[r2SCAN+rVV10] clean wurtzite ZnO(101̄0) surface, top Zn atom (originally bonded to 3 O), in-plane supercell area: 1.34 nm2: net Bader charge on the Zn atom = 1.25 e, shortest Zn-surface bond distance, d_min = 1.84 Å